Computed values

Within PBEsol ΔSCF on r2SCAN+rVV10 geometries, a Cl atom (bonded to Si; one of 2 alike) of intact adsorbed SiCl2 on adsorbate-free (111) surface of CoSi<sub>2</sub> with Si/Co/Si as its top three atomic layers (coverage 0.91 per nm²) (remark: its lab check passed, but had no case like this) is found to have a core-level Cl 2p3/2 binding energy (from the Fermi level, calibrated to one measured line) of 198.98 eV.
Within HSE06 ΔSCF on r2SCAN+rVV10 geometries, a Cl atom (bonded to Si of the surface; one of 2 alike) of reacted Cl2 (split into 2 × Cl (on Si)) on Si(111), with one H on each top Si atom (coverage 0.87 per nm²) (remark: other products may be lower) is found to have a core-level Cl 2p3/2 binding energy (from the vacuum level of the adsorbate-free surface, calibrated to one measured line) of 203.56 eV.
Within PBEsol ΔSCF on r2SCAN+rVV10 geometries, a Cl atom (bonded to Al, and to Ru of the surface) of intact adsorbed AlMe2Cl on O-precovered Ru(0001) (0.25 ML, hcp sites, 2×2) (coverage 0.99 per nm²) (remark: its lab check passed, but had no case like this) is found to have a core-level Cl 2p3/2 binding energy (from the Fermi level, calibrated to one measured line) of 198.45 eV.
A Cl atom (bonded to Al and 2 Ru of the surface) of reacted TiCl4 (split into Cl3Ti (on Al and Ru) and Cl (on Al and Ru)) on pristine RuAl(110) (coverage 1.00 per nm²) was studied in r2SCAN ΔSCF on r2SCAN+rVV10 geometries (remark: its lab check passed, but had no case like this; other products may be lower), where its core-level Cl 2p3/2 binding energy (from the Fermi level, calibrated to one measured line) equals 198.84 eV.
A Cl atom (bonded to 3 Cu of the surface) of reacted MoOCl4 (split into Cl3MoO (on Cu) and Cl (on Cu)) on pristine copper (111) substrate (coverage 1.14 per nm²) was studied in r2SCAN ΔSCF on r2SCAN+rVV10 geometries (remark: its lab check passed, but had no case like this; other products may be lower), where its core-level Cl 2p3/2 binding energy (from the Fermi level, calibrated to one measured line) equals 198.20 eV.
A Cl atom (bonded to Mo; one of 2 alike) of intact adsorbed MoO2Cl2 on pristine GaAs(110) (coverage 0.74 per nm²) was studied in PBEsol ΔSCF on r2SCAN+rVV10 geometries (remark: its lab check passed, but had no case like this; less sure, as electrons probably drifted into a level that the hole pulls down), where its core-level Cl 2p3/2 binding energy (from the vacuum level of the adsorbate-free surface, calibrated to one measured line) equals 203.27 eV.
A Cl atom (in Cl2HOTi; bonded to Ti; one of 2 alike) of the adsorbed product of the step O-TiCl3* + H2O → O-TiCl2(OH)* + HCl (earlier: TiCl4 binds at O-H and loses Cl as HCl) on OH-terminated anatase TiO<sub>2</sub>(001) (4.7 terminal OH nm⁻²) (coverage 0.78 per nm²) was studied in r2SCAN ΔSCF on r2SCAN+rVV10 geometries (remark: its lab check passed, but had no case like this; the real surface's full reconstruction is left out; the product may have lower forms), where its core-level Cl 2p3/2 binding energy (from the vacuum level of the adsorbate-free surface, calibrated to one measured line) equals 204.12 eV.
Within PBEsol ΔSCF on r2SCAN+rVV10 geometries, a Cl atom (bonded to Al; accepting 2 H bonds from O) of intact adsorbed AlMe2Cl on non-crystalline Al<sub>2</sub>O<sub>3</sub> carrying 7.2 OH per nm² of surface (coverage 0.90 per nm²) (remark: its lab check passed, but had no case like this; one small patch, and a learned potential made the glass; the surface is metastable, as it has a lower form; a bond of the surface opens) is found to have a core-level Cl 2p3/2 binding energy (from the vacuum level of the adsorbate-free surface, calibrated to one measured line) of 203.95 eV.